- TaCu2Ga3 [P4/mmm]: vdW-DF2 formation energy 0.13 eV per atom
- Bi2OSe2 [C2/m, monoclinic]: r2SCAN+D4 (remark: doubtful: it includes the strain energy of another functional's geometry) formation energy -0.72 eV per atom
- Sc2CuO4 [P4/ncc, tetragonal]: PBEsol (remark: not the ground state) formation energy -2.67 eV per atom
- Al3GaTiO8 [Cm, monoclinic]: HSE06 formation energy -2.92 eV per atom
- BaSiF6 [Fm-3m, cubic]: LDA formation energy -3.73 eV per atom [lab value: BaSiF6 (R-3m): formation enthalpy -2894 kJ/mol (298 K)]
- Ca6GeO8 [Fm-3m]: r2SCAN+D3(BJ)-ATM (remark: doubtful: it includes the strain energy of another functional's geometry) formation energy -3.01 eV per atom
- Zr2Hf3TiO2 [Imm2, orthorhombic]: PBEsol formation energy -1.44 eV per atom
- Au2InSnSb2 [R3m, rhombohedral]: LDA (remark: doubtful: it includes the strain energy of another functional's geometry) formation energy -0.08 eV per atom
- LaSi2NbO8 [I-4, tetragonal]: r2SCAN+rVV10 formation energy -3.08 eV per atom
- Sc2CF2 [P-3m1, trigonal]: rVV10 formation energy -2.57 eV per atom
- Sr2GeTe2F2 [P-4m2, tetragonal]: SCAN+rVV10 formation energy -2.32 eV per atom
- Pd5Ga [P-62m, hexagonal]: HSE06 (remark: doubtful: it includes the strain energy of another functional's geometry) formation energy -0.43 eV per atom